Calculated properties

At the r2SCAN meta-GGA level, a neutral vacancy on the magnesium sublattice (V_Mg) (next to 9 Mg and 3 Y) in Mg5Y (R32, No. 155) (Mg-rich limit, 24-atom supercell) shows a defect formation enthalpy ΔHf of 1.14 eV.

According to BLYP, a neutral native yttrium interstitial (Y_i) in YCuZnAl2 (I4mm, No. 107) (25-atom supercell, referenced to the pure elements) (remark: doubtful: it includes the strain energy of another functional's geometry) has a defect formation enthalpy ΔHf of 5.25 eV.

According to PET-OMAD-S (machine-learned potential), neutral antisite gallium on the gold sublattice (Ga_Au) in TiAuZnGa (Pmmm, No. 47) (32-atom supercell, referenced to the pure elements) has a defect formation enthalpy ΔHf of -0.36 eV.

According to HSE06 hybrid DFT, a neutral La-on-Ba antisite in BaLaF5 (C2/c) (28-atom cell, from the pure elements) has a defect formation enthalpy ΔHf of 1.84 eV.

At the vdW-DF level, a neutral Ge vacancy in ScGeNbO6 (P42nm) (36-atom cell, from the pure elements) (remark: doubtful: it includes the strain energy of another functional's geometry) shows a defect formation enthalpy ΔHf of 9.17 eV.

According to r2SCAN+SOC, a neutral Nb vacancy (site 3 of 7) in Nb13W3 (Amm2) (32-atom cell, Nb-rich) (remark: doubtful: it includes the strain energy of another functional's geometry) has a defect formation enthalpy ΔHf of 3.32 eV.

According to r2SCAN meta-GGA, a neutral H interstitial in Zr5TaSi4 (P4/m) (30-atom cell, from the pure elements) has a defect formation enthalpy ΔHf of -0.94 eV.

According to DFT (PBEsol), a neutral vacancy on the gallium sublattice (V_Ga) (site 1 of 4) in Ce2NiGa10 (I4/mmm, No. 139) (26-atom supercell, referenced to the pure elements) (remark: doubtful) has a defect formation enthalpy ΔHf of 0.17 eV.

At the PET-MAD-S 1.6 (machine-learned potential) level, a neutral Ge vacancy (site 2 of 5) in Sn3Ge5Se5Te3 (Pm) (32-atom cell, from the pure elements) (remark: doubtful: it includes the strain energy of another functional's geometry) shows a defect formation enthalpy ΔHf of 0.81 eV.

According to MS0, a neutral vacancy on the lanthanum sublattice (V_La) (6-fold site) in La5Ga2Sn (I4/mcm, No. 140) (32-atom supercell, referenced to the pure elements) (remark: doubtful: it includes the strain energy of another functional's geometry) has a defect formation enthalpy ΔHf of 1.65 eV.

According to r2SCAN meta-GGA, a neutral vacancy on the lanthanum sublattice (V_La) (site 2 of 2) in La2PbSnO6 (R3, No. 146) (40-atom supercell, referenced to the pure elements) has a defect formation enthalpy ΔHf of 9.64 eV.

According to r2SCAN+SOC, neutral antisite gold on the silver sublattice (Au_Ag) (next to 7 Ag, 2 Au and 2 Sn) in Au3Ag7Sn (P3m1, No. 156) (33-atom supercell, referenced to the pure elements) (remark: doubtful: it includes the strain energy of another functional's geometry) has a defect formation enthalpy ΔHf of -0.16 eV.

At the r2SCAN meta-GGA level, a neutral vacancy on the nickel sublattice (V_Ni) (site 1 of 4) in Fe2RhNi9 (P4/mmm, No. 123) (48-atom supercell, referenced to the pure elements) (remark: doubtful: it includes the strain energy of another functional's geometry) shows a defect formation enthalpy ΔHf of 1.16 eV.

According to HSE06 hybrid DFT, a neutral H interstitial in Ag7Al (P-1) (24-atom cell, Ag-rich) (remark: doubtful: it includes the strain energy of another functional's geometry) has a defect formation enthalpy ΔHf of 0.82 eV.

According to PET-MAD-S 1.6 (machine-learned potential), neutral antisite copper on the arsenic sublattice (Cu_As) (next to 3 Cu) in Sr2NiCuAs2 (P-6m2, No. 187) (24-atom supercell, referenced to the pure elements) has a defect formation enthalpy ΔHf of 3.14 eV.

According to r2SCAN meta-GGA, a neutral interstitial hydrogen atom (H_i) in NiRhF6 (P312, No. 149) (24-atom supercell, referenced to the pure elements) has a defect formation enthalpy ΔHf of -1.17 eV.

According to PET-OMat-S (machine-learned potential), a neutral Te interstitial in Y8Te (P-62m) (27-atom cell, Y-rich) has a defect formation enthalpy ΔHf of 1.80 eV.

At the r2SCAN+D3(BJ) level, neutral antisite gallium on the indium sublattice (Ga_In) (site 1 of 2) in In2Ga5Sb7 (P1, No. 1) (28-atom supercell, referenced to the pure elements) shows a defect formation enthalpy ΔHf of -0.02 eV.

According to r2SCAN+rVV10, a neutral vacancy on the selenium sublattice (V_Se) (site 1 of 2) in ordered PbS0.4Se0.6 (Immm, No. 71) (30-atom supercell, referenced to the pure elements) has a defect formation enthalpy ΔHf of 2.56 eV.

At the HSE06 hybrid DFT level, neutral antisite ruthenium on the niobium sublattice (Ru_Nb) in NbRuGe (P-6m2, No. 187) (36-atom supercell, referenced to the pure elements) (remark: doubtful: it includes the strain energy of another functional's geometry) shows a defect formation enthalpy ΔHf of 1.14 eV.

At the PET-MAD-S 1.6 (machine-learned potential) level, a neutral Nb vacancy (14-fold site) in Nb6WPt (I4/mmm) (32-atom cell, from the pure elements) shows a defect formation enthalpy ΔHf of 2.28 eV.

According to r2SCAN meta-GGA, a neutral native yttrium interstitial (Y_i) in YScN2 (C2/m, No. 12) (32-atom supercell, referenced to the pure elements) (remark: doubtful) has a defect formation enthalpy ΔHf of 7.91 eV.

At the r2SCAN meta-GGA level, a neutral Zr vacancy (site 1 of 2) in Zr4InTe8 (R-3m) (26-atom cell, from the pure elements) shows a defect formation enthalpy ΔHf of 2.86 eV.

At the DFT-LDA level, a neutral vacancy on the bismuth sublattice (V_Bi) in SrAgBiSe3 (P21/m, No. 11) (24-atom supercell, referenced to the pure elements) (remark: doubtful: it includes the strain energy of another functional's geometry) shows a defect formation enthalpy ΔHf of 3.62 eV.